DFT results

Calculations on the band of the bend of OH bonded to Si (mixed with the Si-O stretch of OH bonded to Si; the lower in wavenumber of 2 such; one mode per cell) at the reacting site after the step O-H* + SiMe3(NMe2) → O-SiMe2(NMe2)* + CH4 on amorphous SiO2 with 4.1 OH per nm² (1.5 nm² cell) with PBEsol (remark: not checked against measurements; one small patch, and a learned potential made the glass; the product may have lower forms; rough, from few k-points) yield a per-cell infrared absorption intensity summed over x and y in the surface plane of 10 km/mol.